Calculated properties

reaction Ni(iPr-dad)2(g) → Ni(s) + 8 C(s) + 2 N2(g) + 8 CH4(g), iPr-dad: 1,4-diisopropyl-1,4-diazabutadiene; rev-vdW-DF2 (remark: this method missed its lab check, putting depositions too far uphill); E_elec(products) − E_elec(reactants) -4.50 eV; Gibbs free energy of reaction at 200 °C and 1 bar partial pressure of each gas -11.27 eV; Gibbs free energy of reaction at 300 °C and 1 bar partial pressure of each gas -12.51 eV; Gibbs free energy of reaction at 400 °C and 1 bar partial pressure of each gas -13.73 eV
carbon (#227), substitutional Zr, charge +1, spin 1/2, about Cs symmetry, nucleus: C with 4 C at 1.49 to 1.58 Å and 1 Zr at 2.54 Å, 1.49 Å from the atom with the most spin, mean of 2 alike; r2SCAN on HSE06 geometries; Voronoi spin population of the atom 0.015 electrons
amorphous Ga-Zn mixed oxide with a molar Ga-to-Zn ratio of 1:1, Zn atom (bonded to 4 O at 1.93 to 2.09 Å), defect-free, quenched sample 7; LAK on r2SCAN geometries (remark: such values missed their lab check; a learned potential made the glass); C_Q(⁶⁷Zn) -15.5 MHz
periclase (magnesium oxide), Re replacing Mg, net spin 1 μB at charge +4 and 2 μB at charge +3; HISS (remark: an unsure charge correction; such values missed their lab check); Eem for electron capture at q = +4 (vertical, if radiative) 5.96 eV; vertical photoionisation energy for hole release from charge state +4 1.85 eV
As DB (neighbors: 2 Ga, 1 In) with H added, close to the interface between Al₂O₃ and In₀.₅Ga₀.₅As(110), 0.6 Å into the In0.5Ga0.5As from interface 1, the upper (110) face of In0.5Ga0.5As against Al2O3; HISS (remark: one site in one model; shallow levels aren't counted; a lower structure may be missing; includes a wider rearrangement of the stack); preferred charge state in the p-type limit (Fermi level at the In₀.₅Ga₀.₅As VBM) 2 e; most stable defect charge when the Fermi energy is at the bottom of the In₀.₅Ga₀.₅As conduction band 0.00 e
(100)-oriented Si₀.₅Ge₀.₅ in the 2×1 dimer reconstruction with one chemisorbed Cl at every dimer atom, surface Si atom (bonded to Si and 2 Ge, and to O of the adsorbate; 2.1 Å below the adsorbate-free surface's top heavy atom) beside reacted MoO2Cl2 (turned into Cl3MoO2 (with Cl from the slab, on Si)), coverage 0.82 per nm²; r2SCAN+rVV10 (remark: one random arrangement of the alloy; other products may be lower); internuclear distance of the silicon-silicon bond 2.37 Å; length of the shortest silicon–germanium bond 2.40 Å; largest bond length d(Si–Ge) 2.46 Å; length of the Si-O bond to the adsorbed species 1.64 Å
missing O atom with H added, near the boundary of amorphous HfO₂ on amorphous SiO₂, 5.5 Å into the amorphous SiO2 from interface 1; DFT-HSE06 (remark: one site in one model; the passivant doesn't stay bonded at the defect; its depth differs with its charge; not checked against measurements); hydrogen binding energy (positive when bound, relative to the free atom) for EF at the bottom of the conduction band of amorphous HfO₂ 2.86 eV
bixbyite indium oxide, Cd replacing In, charge +1, spin 1, on the In site with 6 O at a mean 2.19 Å, about C2 symmetry, nucleus: In with 6 O at 2.15 to 2.27 Å, 2.27 Å from the atom with the most spin, mean of 2 alike; PBEsol on HSE06 geometries (remark: a lower, rearranged state exists); ¹¹⁵In nuclear quadrupole coupling constant 154 MHz; Voronoi spin population of the atom -0.004 electrons
β-Si₃N₄(0001) with 6.0 NH₂/nm² and 6.0 NH/nm², band of the bend of NH bonded to two Si (the highest in wavenumber of 3 such; one mode per cell) at the reacting site after the step N-H* + Si(nPr)Cl3 → N-Si(nPr)Cl2* + HCl, 1.5 nm² cell; DFT-PBEsol (remark: such values missed their lab check in r2SCAN+rVV10; the product may have lower forms); ω_harm 1257 1/cm
the transition state of the gas-phase protolysis SiHClF2 + HF → SiHF3 + HCl, singlet path; ωB97X-D3(BJ); imaginary-mode wavenumber (magnitude) 348 1/cm; Hirshfeld charge of the first reactant fragment -0.10 e
monoclinic hafnium oxide (#14), defect pair of Mg replacing Hf and S replacing O, charge +2, on the O site with 3 Hf at 2.04 to 2.14 Å, atom: Mg with 5 O at 1.94 to 2.17 Å, 1 S at 2.34 Å and 2 Hf at 2.75 to 2.84 Å, part of the defect; PBEsol ΔSCF on r2SCAN geometries (remark: such values missed their lab check, which had only other elements; the frozen core may make Mg's shifts 10 to 20% too large); Mg 2p BE shift referenced to the magnesium-on-hafnium defect with charge -2 0.02 eV
a free-standing (10-10) film of 6 cation layers cut from wurtzite (P63mc) ZnO, 2×1 cell, bare, doped with 2 N for O and 1 O vacancy per 34 Å² cell, dopants in the outermost cation layer; r2SCAN+rVV10 (remark: not checked against measurements); mean cation coordination number of N 4; average length of the bonds formed by nitrogen 1.890 Å; average Bader effective charge of N -1.44 e; d_min(N–N) 3.05 Å; closest N-to-O-vacancy distance 3.20 Å; mean change of the bond vectors well away from the dopants 0.01 Å
cleavage of the Si–O bond in the cluster model Si(NH₂)(OH)₂–OSiH₃ of silicon oxynitride by OH⁻ and N(CH₃)₄⁺ in water, 3 further explicit waters, etchant at 1 mol/L, its parts already together, associative path; LC-ωPBE-D3(BJ)/SMD//B3LYP-D4 (remark: this method missed its lab check; in ωB97M-V/SMD it lies below a neighboring minimum, so is no barrier from that side); TS3 free energy referenced to the free reactants (H transfer, 25 °C) -6.3 kJ mol⁻¹
4H-SiC (P63mc), Si on C's site next to interstitial O, on the hexagonal site of C, net spin 0 μB at charge +2 and 1 μB at charge +1, in a metastable form at charge +1; DFT-HSE06 (remark: one charge is never the lowest (negative U); other motions may carry the capture; such barriers missed their lab check, and real ones can be far lower); Marcus barrier for electron capture in charge state +2 0.03 eV
wurtzite aluminum nitride (#186), defect pair of Ge replacing Al and Ge replacing Al, charge -1, spin 1/2, about Cs symmetry; r2SCAN on HSE06 geometries (remark: this charge is never the stable one); total spin population on the Al atoms 0.12 electrons; total spin population on the Ge atoms 0.37 electrons; total spin population on the N atoms 0.51 electrons
3C-gallium phosphide, defect pair of S replacing P and a missing Ga atom, charge -2, atom: S with 3 Ga at 2.35 Å, part of the defect; r2SCAN ΔSCF (remark: such values missed their lab check, which had only other elements; one k-point can split like atoms by about 0.3 eV); S 2p BE shift referenced to the sulfur-on-phosphorus defect with charge +1 -1.44 eV; initial-state S 2p binding-energy shift with respect to the S_P defect with charge +1 -1.57 eV; S 2p XPS shift due to final-state effects (referenced to sulfur substituting for phosphorus in the +1 charge state) 0.13 eV
wet-etch step in which HF and H₃O⁺ in water jointly break the Ge-Si bond of the SiGe cluster model GeH(OH)₂-SiH₃, 3 further explicit waters, etchant at 1 mol/L, its parts already together, associative path; ωB97M-V/SMD//B3LYP-D4 (remark: this method missed its lab check; ωB97M-V's barriers for Ge and SiGe are far above those from measured etch rates); Gibbs free energy of activation ΔG‡ at 25 °C for the greatest climb from the reactants or any previously reached minimum (whether or not on the path) 177.7 kJ mol⁻¹; log10(k_Eyring/s⁻¹) per bond at 25 °C with 1 mol/L pre-associated etchant -18.3
gaseous Ru(dmpd), name: (2,4-dimethylpentadienyl)ruthenium; G0W0@ωB97X-D3(BJ)//ωB97X-D3(BJ) (remark: not checked against measurements); binding energy of occupied level 1 counted down from the HOMO, degenerate levels counted once 5.7 eV; binding energy of occupied level 2 counted down from the HOMO, degenerate levels counted once 6.7 eV; binding energy of occupied level 3 counted down from the HOMO, degenerate levels counted once 7.1 eV; binding energy of occupied level 4 counted down from the HOMO, degenerate levels counted once 7.4 eV; binding energy of occupied level 5 counted down from the HOMO, degenerate levels counted once 7.7 eV; binding energy of occupied level 6 counted down from the HOMO, degenerate levels counted once 8.0 eV
Ni(iPr-amd)2 adsorbed on Al/Ni-terminated NiAl(110) precovered with 1.8 CH3CH(CH2)CH3 per nm², 1.64 nm² cell, iPr-amd: N,N'-diisopropylacetamidinate; rev-vdW-DF2 (remark: this method missed its lab check on clean surfaces); adsorption energy ΔE_ads (exothermic negative) -1.72 eV; E_ads − E_ads(clean surface), positive if weaker 0.35 eV
nickel monosilicide (#62), C interstitial migration; DFT-r2SCAN (remark: not checked against measurements; one hop wasn't confirmed by a DFT saddle, so a barrier may be higher; reaching this path from the most stable site may cost more); migration barrier for 3D diffusion without ZPE correction 1.15 eV; ZPE-corrected migration barrier for 3D diffusion 1.10 eV
product complex for the gas-phase abstraction reaction Hf(CH₃O)₄ + NH₂ → Hf(CH₃O)₃(HCHO) + NH₃, doublet; ωB97X-D3(BJ); entropy relative to the separated reactants at 298 K and 1 bar -137.4 J/(mol K); internuclear distance R(Hf–N) of the additional bond between the two reactant fragments 2.41 Å; Mayer bond order of the additional Hf–N bond between the two reactants 0.34; Hirshfeld charge of the first reactant fragment -0.09 e; summed atomic spin populations Σρ_spin of the reactant 1 fragment 0.99
trinickel silicide (#221), Nb replacing Ni; DFT-r2SCAN (remark: not checked against measurements); solution energy of Nb relative to bulk Nb and bulk Ni 1.25 eV
reaction Al(CH3)2Cl* → Al(CH3)2* + Cl* on Al-terminated γ-TiAl(110) precovered with 4.4 N(CH3)2 per nm², 1.37 nm² cell; harmonic transition-state theory on RPBE//rev-vdW-DF2 (remark: the saddle has no imaginary mode on a rigid slab; the layer rearranges into a higher form than its reference, and a lower one may exist; may be too fast, as any rise to the separated fragments isn't counted; the reactant is unbound in this method, so this means little); lg(k_fwd/s⁻¹) at 200 °C -10.7; lg(k_fwd/s⁻¹) at 300 °C -7.2; lg(k_fwd/s⁻¹) at 400 °C -4.7
MoBr₄ on Mo₃Si(110) with Si termination and an H precoverage of 14.8 per nm², 1.35 nm² cell; r2SCAN+rVV10//rev-vdW-DF2 (remark: the same calculation in rev-vdW-DF2 missed its lab check on clean surfaces; the layer rearranges into a higher form than its reference, and a lower one may exist; an adsorbed state may be short-lived); adsorption energy ΔE_ads (exothermic negative) -3.16 eV
rutile titanium dioxide (#136), Ru replacing Ti, charge 0, spin 1, about D2h symmetry, nucleus: Ru with 6 O at 1.94 to 2.00 Å, part of the defect and with the most spin; DFT-HSE06 (remark: not checked against measurements); ¹⁰¹Ru NQCC (eQV_zz/h) 157 MHz; quadrupolar asymmetry parameter ηQ 0.34
β-Ga2O3 (C2/m), Al on Ga's site next to a vacancy of O, on the Ga site with 6 O neighbours at a mean 2.00 Å and the O site with 3 Ga neighbours at a mean 1.87 Å, net spin 1 μB at charge +1 and 0 μB at charge 0, in a metastable form at charge +1; DFT-r2SCAN (remark: one charge is never the lowest (negative U); the pair isn't bound at some charges; such barriers missed their lab check, and real ones can be far lower); classical activation energy for electron capture at charge +1, from the CC diagram 0.07 eV; Marcus barrier for electron capture in charge state +1 0.09 eV
ordered In₀.₂₅Al₀.₇₅As (#215), Au replacing In, an ordered alloy; G0W0@r2SCAN + r2SCAN relaxation energies (remark: spin-orbit coupling matters here, and is left out; less sure for a partly filled d or f shell; not converged with the cell's size; not checked against measurements); ε(1-/2-) − Ev 1.23 eV
H transfer to the surface (SiH₂I₂* → SiHI₂* + H*) on the Si-terminated TaSi₂(101̄2) slab with a preadsorbed Cl layer of 9.2 atoms nm⁻², 1.53 nm² cell; r2SCAN+rVV10//rev-vdW-DF2 (remark: the same calculation in rev-vdW-DF2 missed its lab check on clean surfaces' barriers; the surface itself rearranges; the layer rearranges into a lower form than its reference; it may split as it lands; the layer has a lower arrangement that the search missed; counts from the reactant's rearranged layer; the top may be too high, as its layer is in a higher form than the reactant's; may include a further rebuilding of the surface; the layer is metastable); activation energy (Ea) relative to the adsorbed reactant state 2.32 eV
Si (Fd-3m), Pd on Si's site at the Frank partial of interstitial type, Burgers vector 1/3⟨111⟩, line along ⟨110⟩, fault plane (111), core structure: 5/7 ring, with every atom fourfold, one defect per 15.4 Å of line; HSE06 on r2SCAN geometries (remark: the same calculation in r2SCAN missed its lab check); binding energy to the dislocation (positive = attractive) at a Fermi level 0.19 eV above the VBM 1.67 eV; binding energy to the dislocation (positive = attractive) at a Fermi level 0.8 eV above the VBM 1.86 eV
a layer of atomic O on the Cu(111) surface, 9.9 O atoms/nm²; r2SCAN+rVV10 on rescaled rev-vdW-DF2 geometries (remark: the same calculation in rev-vdW-DF2 missed its lab check on pure metals; the layer reconstructs the surface, and other reconstructions may be lower; metastable, as a structure with a displaced host atom lies over 1 eV lower); ⟨E_ads⟩ per O, reference H₂O(g) − H₂(g), negative if exothermic 1.21 eV
amorphous mixed oxide of indium, gallium and zinc in the atomic proportions 1:3:6, O atom (bonded to 2 Ga and 1 Zn; 3.71 Å from the defect) at an O vacancy (charge +2; the missing O was bonded to 1 Ga and 3 Zn; nearest metals Zn at 2.2 Å, Ga at 2.3 Å, Zn at 2.5 Å, Zn at 2.6 Å and Ga at 3.1 Å); DFT-r2SCAN (remark: not checked against measurements; a learned potential made the glass; includes a lasting rearrangement of the glass; without the cell's charged background, about 0.2 eV higher per unit of positive charge; with the core hole its sign may differ); initial-state O 1s binding energy relative to the average for oxygen in the defect-free film -0.18 eV; O 1s BE shift (initial state only, same atom, defective minus pristine) -0.41 eV
zinc-blende indium arsenide, La replacing In, neutral, 1e20 defects/cm³; HSE06 (partly with r2SCAN force constants) + T-matrix and Boltzmann transport (remark: the same calculation in r2SCAN missed its lab check; from a small supercell, whose images affect the defect strongly); average phonon-defect scattering rate at 0.5 THz due to force-constant changes only 0.65 ns⁻¹; average phonon-defect scattering rate at 1 THz due to force-constant changes only 94 ns⁻¹; average phonon-defect scattering rate at 1.5 THz due to force-constant changes only 83 ns⁻¹; average phonon-defect scattering rate at 2 THz due to force-constant changes only 38 ns⁻¹